* the reaction Si2H6* → 2 SiH3* on Co/Si-terminated CoSi(100): rev-vdW-DF2 (remark: it probably has a faster way to split) Si–Si separation in the transition state of the bond undergoing scission 3.40 Å, ν_imag of the transition state (magnitude, slab frozen) 170 cm⁻¹, q_Bader(ads) at the TS 0.17 e, ΔE_ZPE‡ for the forward reaction 0.00 eV
* gaseous HfI(NMe2)⁺, doublet, cation of: (dimethylamido)iodohafnium: ωB97X-D3(BJ) Hirshfeld partial charge on hafnium 0.85 e, Hirshfeld partial charge on iodine 0.04 e, Hirshfeld partial charge of the N(CH3)2 ligand 0.11 e, Hirshfeld spin population on the Hf atom 0.96, Hirshfeld spin population on the I atom 0.03, Hirshfeld ρ_spin(NMe₂) 0.02
* Ti2AlN (P63/mmc), W migration by the vacancy mechanism, on Al's site, paired with a vacancy of Al: PBEsol on r²SCAN geometries (remark: the same calculation in r2SCAN missed its lab check; diffusion in real samples may be far faster) diffusion activation energy at the equilibrium vacancy concentration, bulk Al reference 4.19 eV
* Al7 B1 N8 (Cm), Zn atom occupying an Al lattice site, alloy with ordered site occupancy, 4b crystallographic site with 4 adjacent nitrogen atoms, 1.90 Å away on average: G₀W₀@r²SCAN + r²SCAN relaxation energies (remark: a charge may not be stable; the host's gap may be too narrow; not converged with the cell's size; not checked against measurements) (3+/2+) charge transition level above the VBM 0.25 eV
* *CH3CH2CH2CH3 → *CH3CH2CH2CH2 + *H on the Al/Ni-terminated NiAl(110) facet: rev-vdW-DF2 C-H bond length in the transition state (breaking bond) 1.68 Å, ν_imag of the transition state (magnitude, slab frozen) 947 cm⁻¹, q_Bader(ads) at the TS -0.27 e, ΔE_ZPE‡ for the forward reaction -0.17 eV
* aqueous oxidation of the Si-Si bond of Si(OSiH3)(SiH3)2-SiH3 (a cluster model of silicon under its native oxide) by HO2⁻, multistep oxidation in 1 M etchant with 3 extra explicit solvent waters: ωB97M-V/SMD//B3LYP-D4 (remark: this method missed its lab check; rough, as its top isn't a saddle) gas-phase electronic energy term in the Gibbs free energy barrier ΔG‡ at 25 °C -37.0 kJ/mol, continuum solvation component of the Gibbs free energy barrier at 25 °C 9.5 kJ/mol, ΔZPE term of the free-energy barrier ΔG‡ at 25 °C 3.7 kJ/mol, ΔH‡_thermal (25 °C, excl. ZPE) 5.2 kJ/mol, entropic contribution (−TΔS‡) to the Gibbs free energy of activation at 25 °C 40.8 kJ/mol
* H/Ni(100) with 1.0 H atoms nm⁻² adsorbed on the originally clean surface, A = 0.96 nm² per surface cell: r²SCAN+rVV10 (remark: this method missed its lab check on level shifts) Φ 5.05 eV, Δφ vs. the unmodified surface 0.00 eV
* a single Co adatom on 4H-SiC(0001), with one H on each top Si atom, including any reaction with the surface: rev-vdW-DF2 (remark: the same calculation in r2SCAN+rVV10 missed its lab check; it reacts with the surface, and a lower structure may well be missing) energy gain on adsorption of an isolated atom, E(slab) + E(free atom) − E(adatom/slab) 2.66 eV
* an isolated pair of neutral S and V atoms, lowest electronic state found, relative to the separate atoms: scalar-relativistic r²SCAN (remark: not checked against measurements; r2SCAN's free V atom has a configuration that isn't the lowest in CCSD(T)) interaction energy ΔE_int at 1.4 Å 8.140 eV, interaction energy ΔE_int at 1.5 Å 3.106 eV, interaction energy ΔE_int at 1.6 Å -0.248 eV, interaction energy ΔE_int at 1.8 Å -3.680 eV
* bare Mo(110), reaction [C4H9S]* + Mo(MeCp)(CO)2(NO) → [C4H9S]Mo(MeCp)(CO)(NO)* + CO (Mo(MeCp)(CO)2(NO) = dicarbonyl(methylcyclopentadienyl)(nitrosyl)molybdenum) at a full inhibitor layer of butanethiol (bound by BuSH → C4H9S* + ½ H2; 5.9 per nm²), 1.54 nm² cell: optB88-vdW//r²SCAN+rVV10 (remark: not checked against measurements; from a constrained structure, not a true saddle) transition-state level, with the zero of energy at the separated reactants 4.98 eV, activation energy from the adsorbed state 5.56 eV
* AlMe2Cl adsorbed on Si0.5Ge0.5(100), with OH on each dimer's Si and H on its Ge, on alternate sides of the row, coverage 0.82 per nm², intact: r²SCAN+rVV10 (remark: one random arrangement of the alloy) energy cost of deforming the surface to its adsorbed geometry 0.19 eV, adsorbate strain energy (distortion/interaction analysis) 0.32 eV, adsorbate-slab interaction energy, excluding deformation energies -2.11 eV, non-local dispersion part of the adsorption energy -0.32 eV
* amorphous InGaZnO4 with 6.9 OH/nm², HfCl4 adsorbed on a full inhibitor layer of aniline (bound by aniline + OH* → C6H6N* + H2O; 4.3 per nm²), slab cell with a surface area of 1.16 nm²: r²SCAN+rVV10 (remark: one patch of a glass that a learned potential made; the slab has a lower form) shortest hafnium–carbon distance, from the molecule to an inhibitor 2.99 Å, z(Hf, precursor) − z(top heavy atom, undisturbed layer) 0.9 Å, sum of the Bader net atomic charges over the adsorbed molecule -0.06 e
* beta-trisilicon tetranitride, Hf atom occupying a Si lattice site next to a C atom occupying a Si lattice site, charge 0, C1 but nearly Cs symmetry, local vibrational mode: the highest of 2, mainly a stretch of N-C: DFT (r2SCAN) ω_harm 1327 cm⁻¹, harmonic vibrational wavenumber after ¹²C → ¹³C isotopic substitution of the defect's C 1297 cm⁻¹, ν̃_harm (¹⁴N → ¹⁵N at an N 1.35 Å from the defect C) 1313 cm⁻¹
* an isolated pair of neutral Mo atoms, lowest electronic state found, spin-unrestricted: scalar-relativistic r²SCAN difference between the numbers of majority- and minority-spin electrons at 0.9 Å 0.00, difference between the numbers of majority- and minority-spin electrons at 1 Å 0.00
* NbP (niobium monophosphide) (I4_1md), isolated [100] nanowire with a diameter of 0.99 nm, made, 16-atom Nb8P8 repeat unit: PBEsol on rescaled r²SCAN geometries (remark: not checked against measurements) excess energy with respect to bulk at 0 K 0.983 eV atom⁻¹, effective surface energy γ_eff at 0 K (excess energy per nominal area) 2.46 J m⁻²
* the gas-phase dissociative electron attachment e⁻ + SbH2 → SbH + H⁻: PBE0-D3(BJ)//ωB97X-D3(BJ) (remark: not checked against measurements) 0 K thermochemical threshold energy 1.98 eV
* hydrogen interstitial (H_i) in amorphous In2O3, charge state q = -1, hydroxyl with r(O–In) = 2.11, 2.24, 2.40 Å and r(H···O) = 1.58 Å to the next O: DFT (r2SCAN) (remark: a learned potential made the glass; this method's wavenumbers just missed their lab check) calculated harmonic O-H stretch frequency 2597 cm⁻¹, O–H bond distance 1.022 Å, Bader net charge on hydrogen 0.61 e
* polar orthorhombic HfO2 with Si substituting for 6.25% of the cations, ε = 0% (biaxial), (001) film, Hf30Si2O64 SQS supercell, uniform P reversal, oxygen moving across the cation planes via a Pbcm structure: DFT (r2SCAN) (remark: not checked against measurements) polarisation switching barrier 209.4 meV per formula unit, E_reversed − E_initial (dopants fixed in place) 0.2 meV per formula unit, half of the polarisation reversal 2P_s along the c-axis 83.5 μC cm⁻²
* an isolated pair of neutral Fe and Lu atoms, lowest electronic state found, relative to the separate atoms: scalar-relativistic r²SCAN (remark: not checked against measurements) interaction energy ΔE_int at 0.7 Å 650.6 eV, interaction energy ΔE_int at 0.8 Å 357.7 eV, interaction energy ΔE_int at 0.9 Å 201.6 eV, interaction energy ΔE_int at 1 Å 116.4 eV, interaction energy ΔE_int at 1.1 Å 67.81 eV, interaction energy ΔE_int at 1.2 Å 39.09 eV
* gaseous Ru(EtCp)2, name: bis(ethylcyclopentadienyl)ruthenium: binary-encounter-Bethe (BEB) theory on Hartree-Fock orbitals with an ωB97M-V threshold (remark: not checked against measurements; Hartree-Fock's electronic state may differ from DFT's) Maxwellian EII rate coefficient at kT_e = 2 eV 1.8e-15 m³/s, Maxwellian EII rate coefficient at kT_e = 3 eV 1.1e-14 m³/s, Maxwellian EII rate coefficient at kT_e = 5 eV 5.8e-14 m³/s, Maxwellian EII rate coefficient at kT_e = 10 eV 2.7e-13 m³/s
* hydrogenated amorphous silicon carbonitride (SiCN:H) with 21% H (modelled as Si46N32C26H28), reaction Si-N + H2O → Si-OH + H-N of one molecule with one Si-N bond, at one 1.81 Å bond picked as typical, with the attacked Si bonded to 3 N and 1 C, and the leaving N to 3 Si at angles of 113° and 121° to the bond, with the molecule beside it, before it reacts: r²SCAN+rVV10 (remark: the glass is a bond-switching model; other bonds change too) Bader charge on the attacked Si atom 3.02 e, net Bader charge on the departing N -2.28 e, net atomic charge of the molecule's O from Bader analysis -1.29 e, Bader effective charge of the H atom that undergoes transfer 0.60 e
* gaseous SiMe3(OAc)⁺, doublet, cation of: (acetato)trimethylsilane: ωB97X-D3(BJ) minimum Si–C distance between central atom and ligand 1.835 Å, longest Si–C distance from the central atom to a ligand 2.470 Å, minimum Si–O distance between central atom and ligand 1.779 Å, longest Si–O distance from the central atom to a ligand 1.843 Å, minimum bond angle θ(C–Si–C) 90 degrees, maximum C-Si-C angle 125 degrees
* SiBCN glass (H atomic fraction 8%, model stoichiometry Si28B24N54C8H10), one Ne atom, bottleneck ring of one model cell (8 Si, 3 B, 11 N), center-to-nearest-atom distance 1.97 Å in the undisturbed glass, minimum contact distance 2.06 Å (Ne···H): r²SCAN+rVV10 (remark: the glass is a bond-switching model) length of the activated jump 5.3 Å, maximum net displacement of a glass atom in the jump over the barrier 0.1 Å, migration energy Em for that individual jump from its shallower side, computed with coarser settings 0.47 eV, single-jump Ea from the more stable side (coarser settings) 0.54 eV
* substitutional Cl at the Si site 2.1 Å below the Sc-terminated ScSi(010) surface, axes c < a < b: r²SCAN+rVV10 on rescaled rev-vdW-DF2 geometries (remark: the same calculation in rev-vdW-DF2 missed its lab check on pure metals; run without spin, though it may be magnetic) E_f(Cl_Si) vs. HCl(g) − 0.5 H2(g) and solid Si 0.67 eV
* a free-standing (111) film of 5 cation layers cut from cubic (Fm-3m) HfO2, at +3% biaxial strain, bare, held to its symmetry: one-shot HSE06 on r²SCAN+rVV10 orbitals and geometries (remark: not checked against measurements; keeps its phase only while its symmetry is held; the k-mesh can miss a band edge) average ionization potential of the two surfaces 7.62 eV, electron affinity averaged over both surfaces 2.04 eV, calculated band gap (counting any surface states) 5.6 eV
* AlCl3 (aluminum trichloride) (C2/m): rev-vdW-DF2 (remark: not checked against measurements) Gibbs energy of formation, harmonic approximation, 200 °C, Cl2 pressure 1 bar, from solid Al -1.388 eV atom⁻¹, Gibbs energy of formation, harmonic approximation, 300 °C, Cl2 pressure 1 bar, from solid Al -1.325 eV atom⁻¹, Gibbs energy of formation, harmonic approximation, 400 °C, Cl2 pressure 1 bar, from solid Al -1.263 eV atom⁻¹
* reaction HCl* → Cl* + H* on Ni/Si-terminated NiSi(111) precovered with 2.6 Si per nm², lateral cell area: 1.16 nm²: rev-vdW-DF2 (remark: not checked against measurements) energy of reaction with all species adsorbed separately -1.32 eV
* bcc-Ta(110)/fcc-Cu(111) heterostructure, most stable of 3 small trial structures, stack order bottom-up, domain matching of 10:14 surface cells, strains within 1.6%, 9° in-plane rotation between close-packed directions, random site exchange of ~50% of atoms between the two interfacial planes: PBEsol + Landauer transport (remark: the same calculation in r2SCAN missed its lab check on sharp joins of pure metals; the mixing is imposed, and needn't be stable) specific resistance 1.07 fΩ m², mean electron reflectivity seen from the lower Ta 68.6 %, mean electron reflection probability for incidence from the upper Cu 50.3 %, Landauer conductance divided by cross-sectional area 0.5542 ×10¹⁵ S/m²
* ligand-exchange pathway from NbF5 + AlH3 to NbHF4 + AlH2F in the gas phase: CCSD(T)//ωB97X-D3(BJ) (remark: not checked against measurements) ΔH_rxn at 298 K -31.4 kJ/mol
* MeSH adsorbed on fluorinated α-Al2O3(0001), with 15.3 bridging F per nm², coverage 0.73 per nm², intact: r²SCAN+rVV10 (remark: not checked against measurements) adsorption energy, defined as E(adsorbate/surface) − E(surface) − E(free adsorbate) -0.23 eV
* the reaction Ti(C2H5)(CH3)Cl2* + H* → Ti(CH3)Cl2* + C2H6* on Al-terminated Al3Ti(110): harmonic transition-state theory on r²SCAN+rVV10//rev-vdW-DF2 (remark: the same calculation in rev-vdW-DF2 missed its lab check on barriers) log10 of the forward rate constant in site⁻¹ s⁻¹ at 200 °C and unit coverages 4.1, log10 of the forward rate constant in site⁻¹ s⁻¹ at 300 °C and unit coverages 5.8, log10 of the forward rate constant in site⁻¹ s⁻¹ at 400 °C and unit coverages 7.0
* Σ15 (5-12)[11-2] symmetric tilt grain boundary in fcc Ir: DFT (PBEsol) (remark: not checked against measurements) W_sep (work of separation) 4.90 J m⁻²